First-principles data

r2SCAN meta-GGA gives KCd2Zn2As2P [R-3m] an As 4s PDOS per atom integrated over occupied states of 1.8, an As 4s-band center vs. VBM (occupied states) of -10.92 eV, an As 4p PDOS per atom integrated over occupied states of 4.7, an As 4p-band center vs. VBM (occupied states) of -2.60 eV, a P 3p PDOS per atom integrated over occupied states of 4.8 and a P 3p-band center vs. VBM (occupied states) of -2.52 eV. r2SCAN meta-GGA predicts that Rh8Al [I4/mmm] has a Rh 4d PDOS per atom integrated over occupied states of 8.2, a rhodium 4d band centre (filled states only, Fermi level at zero) of -2.96 eV, an Al 3p PDOS per atom integrated over occupied states of 2.1 and an aluminum 3p band centre (filled states only, Fermi level at zero) of -4.00 eV. r2SCAN meta-GGA predicts that CoNi6Zn3 [P2_1/m] has a Co 3d PDOS per atom integrated over occupied states of 7.7, a cobalt 3d band centre (filled states only, Fermi level at zero) of -2.76 eV, a Ni 3d PDOS per atom integrated over occupied states of 8.9, a nickel 3d band centre (filled states only, Fermi level at zero) of -1.91 eV, a Zn 3d PDOS per atom integrated over occupied states of 10 and a zinc 3d band centre (filled states only, Fermi level at zero) of -7.41 eV. r²SCAN+rVV10 predicts that K2ZnSnTe4 [I-42m] has a Sn 5p PDOS per atom integrated over occupied states of 2.3, a Te 5s PDOS per atom integrated over occupied states of 1.8, a Te 5s-band center vs. VBM (occupied states) of -10.37 eV, a Te 5p PDOS per atom integrated over occupied states of 4.8 and a Te 5p-band center vs. VBM (occupied states) of -1.67 eV. r2SCAN meta-GGA gives Ca2Cu3Si [R-3m] a Cu 3d PDOS per atom integrated over occupied states of 9.8, a copper 3d band centre (filled states only, Fermi level at zero) of -3.21 eV, a Si 3p PDOS per atom integrated over occupied states of 3.7 and a silicon 3p band centre (filled states only, Fermi level at zero) of -3.11 eV. r2SCAN meta-GGA predicts that Pb2Pa2S7 [Imm2] has a Pb 6s PDOS per atom integrated over occupied states of 1.9, a Pb 6s-band center vs. VBM (occupied states) of -7.03 eV, a Pb 6p PDOS per atom integrated over occupied states of 1.5, a Pa 6d PDOS per atom integrated over occupied states of 2.6, a Pa 5f PDOS per atom integrated over occupied states of 1.6 and a Pa 5f-band center vs. VBM (occupied states) of -1.89 eV. r2SCAN meta-GGA predicts that Ti5NbBi2 [P-4m2] has a Bi 6p PDOS per atom integrated over occupied states of 3.7 and a bismuth 6p band centre (filled states only, Fermi level at zero) of -4.08 eV. r2SCAN meta-GGA gives YbCr2Si2 [I4/mmm] a Si 3p PDOS per atom integrated over occupied states of 3.1 and a silicon 3p band centre (filled states only, Fermi level at zero) of -2.97 eV.